Computed values

r2SCAN+rVV10 gives Al single atom + V_S(top) + V_S(bottom), nearest pair, in free-standing 1T-HfS2 monolayer (at the transition state for passing through) a d_min(Al–S) of 2.60 Å.